Calculated properties

H interstitial in amorphous Ga-Zn-O (Ga:Zn = 1:5), charge state -1, H bonded to two Zn atoms (1.61 and 1.62 Å), closest O 2.58 Å away from H
functional: r²SCAN
remark: a learned potential made the glass; this method's wavenumbers just missed their lab check
top harmonic frequency among the H vibrations: 1968 1/cm
Q_B(H): -0.44 e

LuZn12 [I4/mmm], r2SCAN structure
functional: HSE06 + Boltzmann transport with a constant relaxation time
remark: the same calculation in r2SCAN missed its lab check on Hall coefficients for a constant mean free path; the mean Hall coefficient's sign depends on the scattering that is assumed
295 K ordinary Hall coeff. (low field, B along a, − for electrons, + for holes): -2.46 ×10⁻¹⁰ m³/C
ordinary part of the weak-field Hall coefficient at 295 K for H//c (R_H < 0 if electron-like): 1.26 ×10⁻¹⁰ m³/C
ordinary Hall effect (OHE) coefficient averaged over orientations at 295 K (weak field, negative for electrons): -1.22 ×10⁻¹⁰ m³/C

Rh [#225], (111) cleavage through a layer of substitutional Be on Rh sites, Be coverage 4.0 atoms nm⁻² or 1 per 4 primitive 1×1 cells, no net cell charge, cleavage through a 2.19 Å interlayer gap
functional: r²SCAN
remark: not checked against measurements
relaxed cleavage energy (sum over both faces): 4.49 J/m2

amorphous HfO2 with 6.7 F per nm², etch step HCl(g) → Cl (on 1 Hf) + H (on 1 O) (HCl splitting its H-Cl bond, starting over Hf and O), 1.19 nm² cell
functional: r2SCAN+rVV10
remark: one patch of a glass that a learned potential made; the surface is metastable, as it has a lower form
ΔZPE_ads (before reaction): 0.05 eV
zero-point energy correction to the reaction energy, from separated reactants to product: 0.14 eV

Pca2₁ Hf0.5Zr0.5O2, (001) epitaxial film, biaxial strain of +3%, alloy modelled by one Hf16Zr16O64 SQS, spatially uniform switching where the spacer layers turn polar and the polar layers turn into spacers
functional: r2SCAN+rVV10
average anion displacement relative to the cations: 0.490 Å
anion effective charge Z_eff averaged over its displacement: -1.82 e

amorphous Ga-Zn-O with Ga:Zn = 2:1, O atom (bonded to 2 Ga and 1 Zn; 2.64 Å from the defect) at an O vacancy holding two H (charge 0; as two H on metals; the missing O was bonded to 3 Ga; nearest metals Ga at 1.9 Å, Ga at 2.0 Å, Ga at 2.4 Å, Ga at 3.3 Å and Ga at 3.4 Å)
functional: HSE06 on r2SCAN geometries
remark: such values missed their lab check; a learned potential made the glass
¹⁷O QCC (C_Q): 5.35 MHz

W2C [P-31m], Si migration by the vacancy mechanism, on W's site, paired with a vacancy of W
functional: PBEsol on r2SCAN geometries
remark: not checked against measurements
E_b(solute–vacancy), with E_b > 0 for attraction: 0.90 eV

RuSi [#221], freestanding 0.73-nm-thick (100)-oriented thin film, 5-atomic-layer slab, Si termination on both surfaces, 300 K, current ∥ [010]
functional: PBEsol on rescaled r2SCAN geometries
remark: not checked against measurements
width-normalized ballistic conductance at ΔE_F = -0.2 eV: 8.39 G₀/nm
width-normalized ballistic conductance at ΔE_F = -0.1 eV: 9.07 G₀/nm
width-normalized ballistic conductance at ΔE_F = +0.1 eV: 8.21 G₀/nm
width-normalized ballistic conductance at ΔE_F = +0.2 eV: 7.91 G₀/nm

reaction Ir(C2H4)2(acac)* → Ir(C2H4)(acac)* + C2H4* on Ir(111), acac: acetylacetonate
functional: RPBE//rev-vdW-DF2
remark: this method puts whole depositions too far uphill
surface reaction energy ΔE, each adsorbate in its own cell: -0.84 eV

Ti on Al's site in a stack of amorphous Al2O3 between TiN(001) electrodes with 5.2 more O per nm², 2.2 Å from the electrode's outer plane at interface 1, at a site bonded to 1 N + 5 O, 8.6×10¹³ per cm²
functional: HSE
remark: one site in one model; a hybrid's energy for a metal is a doubtful reference; not checked against measurements
formation energy at the electrode's Fermi level (against hcp Ti and fcc Al): -0.81 eV

amorphous In-Zn-O with In:Zn = 5:1, In atom (bonded to 5 O; 2.71 Å from the defect) at interstitial H (charge -1; as a hydroxyl; nearest metals Zn at 2.4 Å, Zn at 2.5 Å, In at 2.7 Å, In at 2.7 Å and In at 3.5 Å)
functional: LAK on r2SCAN geometries
remark: such values missed their lab check, which had only other elements; a learned potential made the glass; it may ionize in a larger cell; metals trap two of the electrons, and in HSE06 such forms are almost never as stable as charge +1; includes a lasting rearrangement of the glass
¹¹⁵In quadrupole coupling C_Q (eQV_zz/h): -348 MHz

the gas-phase reaction Ca(iPr-amd)2 → Ca(iPr-amd) + iPr-amd, iPr-amd: N,N'-diisopropylacetamidinato
functional: ωB97M(2)//PBE0-D3(BJ)
remark: not checked against measurements
bond-breaking enthalpy at 298 K: 424.8 kJ mol⁻¹

clean Ru(0001) surface, reaction Ru(dmbd)(CO)3 → Ru(dmbd)(CO)2* + CO* (Ru(dmbd)(CO)3 = tricarbonyl(2,3-dimethylbutadiene)ruthenium) at a full inhibitor layer of acetic acid (bound by AcOH → C2H3O2* + ½ H2; 7.6 per nm²), slab cell with a surface area of 1.57 nm²
functional: optB88-vdW//r2SCAN+rVV10
remark: not checked against measurements; a surface atom is drawn up, over an unknown barrier; other bonds change too; the inhibitors move aside, over an unknown barrier; the top may be a constrained point on the way into the layer
apparent activation energy relative to the separated reactants: 4.57 eV

dimerized Si(100)-(2×1) with one terminal Si-F bond per dimer atom, etch step (*Si)2(*SiF)SiF + HF(g) → (*Si)(*SiF)SiF2 + *SiH (HF breaking the Si-Si back bond; doped with P; P in place of a subsurface Si, two bonds from the site), 1.18 nm² slab model
functional: r2SCAN+rVV10
remark: a state is metallic, and so sensitive to the k-mesh; for very heavy doping, and the dopant's effect is uncertain by about 0.1 eV
new Si-F bond length in the product: 1.59 Å
new Si-H bond length in the product: 1.49 Å

R3m-phase InGaZnO4 doped on the Zn site at Si/(Si + Zn) = 11.1 at.% (1.4×10²¹ Si atoms/cm³), host crystal with unmixed Ga and Zn layers at its undoped r2SCAN lattice constants, regularly spaced neutral dopants, without spin-orbit effects
functional: HSE06 on r2SCAN geometries
remark: not checked against measurements
doping-induced valence band edge shift (aligned at the host cores): -0.141 eV
remaining spectral weight at the top of the valence band: 56 %
Si contribution to the valence band maximum: 0.1 %
host-core-aligned shift of the conduction band minimum (CBM) with doping: -0.356 eV
Bloch character retained by the conduction band edge: 98 %
proportion of the CBM wavefunction residing on Si: 0.7 %

4H-SiC [#186], F-Al pair (F_i–Al_Si), 4H structure, net charge 0, Cs-symmetric geometry
functional: PBEsol at r2SCAN's lattice
F–C bond length at the defect: 1.455 Å
Al–F bond length at the defect: 1.746 Å

clean Mo(110) surface, reaction Mo(MeCp)(CO)2(NO) → Mo(MeCp)(CO)2(NO)* (between the inhibitors; Mo(MeCp)(CO)2(NO) = dicarbonyl(methylcyclopentadienyl)(nitrosyl)molybdenum) at a full inhibitor layer of (dimethylamino)trimethylsilane (bound by SiMe3(NMe2) → SiC5H14N* + ½ H2; 2.0 per nm²), slab cell with a surface area of 1.54 nm²
functional: optB88-vdW//r2SCAN+rVV10
remark: not checked against measurements; the inhibitors move aside, over an unknown barrier; the top may be a constrained point on the way into the layer
apparent activation energy relative to the separated reactants: -0.30 eV
surface reaction barrier starting from the adsorbed state: 0.35 eV

first transition state in the aqueous cleavage of the Hf-O bond of Hf(OH)3-OY(OH)2(H2O) (a cluster model of doped or mixed HfO2) by HCl, 3 further explicit waters, etchant at 1 mol/L, its parts already together, a path on which the metal first binds the new group; at this point: Hf-Cl forms
functional: ωB97M-V/SMD//B3LYP-D4
Hf-O WBO (bond to leaving group): 0.50
IAO net charge q(Hf) of the central atom: 1.68 e
q_IAO(leaving O): -0.82 e
Hf-Cl WBO (bond being formed): 0.22

the reaction CHC* → CH* + C* on Si-terminated NbSi2(10-12)
functional: RPBE//rev-vdW-DF2
remark: not checked against measurements
surface reaction energy ΔE, each adsorbate in its own cell: 0.49 eV

SrF2(111) facet, ligand transfer F* + Al(CH3)3 → CH3* + AlF(CH3)2, which hands CH3 to a top Sr atom (originally bonded to 7 F), A = 1.29 nm² per surface cell
functional: HSE06-D3(BJ)//r2SCAN+rVV10
remark: not checked against measurements
initial-state adsorption energy E_ads (negative values indicate binding): -1.88 eV

aqueous-phase reaction of HF2⁻ with Si(OH)3-SiH3 (Si cluster model) that breaks the Si-Si bond, associative pathway, 2 additional explicit waters, etchant concentration 1 mol/L
functional: PBE0-D3(BJ)/SMD//B3LYP-D4
remark: this method missed its lab check; the change with temperature is unreliable
log10 of the Eyring rate constant per bond (s⁻¹) at 80 °C and 1 M etchant: 3.5

antipolar orthorhombic Pbca ZrO2 with cation fractions of 3.12% lutetium and 3.12% tantalum, zero stress, one Zr30LuTaO64 special quasirandom structure (SQS)
functional: r2SCAN+rVV10
effective coordination of O atoms: 3.4
average bond length l_av of O: 2.145 Å

La on Al's site in a stack of amorphous Al2O3 between Mo(110) electrodes with 6.2 more O per nm², 9.1 Å from the electrode's outer plane at interface 2, in the amorphous Al2O3, at a site bonded to 4 O, 8.9×10¹³ per cm²
functional: HSE
remark: one site in one model; the defect moves or rebonds away from this site
formal charge state of the defect at the electrode's E_F: 0.00 e
number of electrons donated to the metal gate by the defect, Bader partitioning: 0.05
length of the shortest bond formed by the La atom, with O: 2.3 Å
lanthanum Bader charge: 2.19 e

electron-impact cracking of GaH(OH) gas to Ga(OH)⁺ + H + 2e⁻
functional: r2SCAN-D4//ωB97X-D3(BJ)
remark: not checked against measurements
E_th (thermochemical, 0 K): 10.70 eV